the reaction cyclo[C(CH3)(O)CHCHCHCHCH]* → CH3C(O)CHCHCHCHCH* on Mo(110); optB88-vdW//rev-vdW-DF2 (remark: the same calculation in rev-vdW-DF2 missed its lab check); reaction barrier measured from the adsorbed reactant 0.52 eV
the reaction CH3C(CH3)C(CH3)CH3* → CH3C(CH2)C(CH3)CH3* + H* on Ru(10-15); optB88-vdW//rev-vdW-DF2 (remark: the same calculation in rev-vdW-DF2 missed its lab check); reaction barrier measured from the adsorbed reactant 0.23 eV; apparent activation barrier, referenced to the gas-phase reactant -1.70 eV
the reaction CH2C(CH)O* → CH2CO* + CH* on Ir(111); r2SCAN+rVV10//rev-vdW-DF2 (remark: the same calculation in rev-vdW-DF2 missed its lab check); reaction barrier measured from the adsorbed reactant 0.41 eV
dissociation of adsorbed EtCp into cyclo[C(CHCH₃)CHCHCHCH]* and H* on the Rh(111) surface; RPBE//rev-vdW-DF2; reaction barrier measured from the adsorbed reactant 0.48 eV